{"compound": "Sc4AgAl3", "space_group": "P4/mmm, #123", "method": "DFT-r2SCAN", "mean Bader charge (Sc) [e]": 1.36, "mean Bader charge (Ag) [e]": -1.49, "mean Bader charge (Al) [e]": -1.31}